Computed values

zincblende BP (F-43m), substitutional Ba impurity at the B site (Ba<sub>B</sub>) | DD-RSH-CAM | minimum Ba–P interatomic distance in charge state +1: 2.50 angstrom | Ba off-site displacement, q = +1: 0.77 angstrom | minimum Ba–P interatomic distance in charge state 0: 2.53 angstrom | Ba off-site displacement, q = 0: 0.79 angstrom | minimum Ba–P interatomic distance in charge state -1: 2.59 angstrom | Ba off-site displacement, q = -1: 0.78 angstrom